According to B2GP-PLYP-D3(BJ)//ωB97X-D3(BJ), gaseous VI3 (name: vanadium triiodide) (remark: not checked against measurements; an electronic state is unsure; spin-contaminated) has an adiabatic ionisation potential (AIP) of 7.74 eV.
According to ωB97M-V//ωB97X-D3(BJ), gaseous InH(OSiMe3) (name: hydrido(trimethylsiloxo)indium) (remark: not checked against measurements) has an adiabatic ionisation potential (AIP) of 6.72 eV.
At the CCSD(T)//ωB97X-D3(BJ) level, gaseous SiI3 (name: triiodosilyl radical) shows an adiabatic ionisation potential (AIP) of 7.20 eV.
According to r2SCAN-D4//ωB97X-D3(BJ), gaseous GaCl2(NEtMe) (name: dichloro(ethylmethylamido)gallium) (remark: not checked against measurements) has an adiabatic ionisation potential (AIP) of 8.04 eV, an adiabatic EA of 1.32 eV and a vertical detachment energy (VDE) of the anion of 2.29 eV.